We ran HSE on substitutional Al on an In site near the amorphous Al2O3/amorphous In3GaZn2O8 interface (at a depth of 2.3 Å in amorphous In3GaZn2O8 from interface 1) (remark: one site in one model; this method missed its lab check) and found that its Et − Ev (+2/0), a-In3GaZn2O8 is 1.02 eV.

We ran HSE on substitutional Al on an In site near the amorphous HfO2/amorphous In3GaZn2O8 interface (at a depth of 3.3 Å in amorphous In3GaZn2O8 from interface 1) (remark: one site in one model; a metastable level; the glass itself may hold the carrier; this method missed its lab check) and found that its Et − Ev (+1/0), a-In3GaZn2O8 is 0.18 eV.